Calculated properties

At the DFT-LDA level, orthorhombic Ca$_{2}$Mg$_{3}$InZn$_{4}$ (C222) (remark: doubtful) shows an E$_{mix}$ (ref. CaMg$_{2}$Zn$_{2}$ and CaIn$_{2}$Zn$_{2}$, both I4/mmm) of -20.05 meV per atom.
At the DFT-LDA level, Ca2MgIn3Zn4 (C222) (remark: doubtful) shows an E$_{mix}$ (ref. CaMg$_{2}$Zn$_{2}$ and CaIn$_{2}$Zn$_{2}$, both I4/mmm) of -22.52 meV per atom.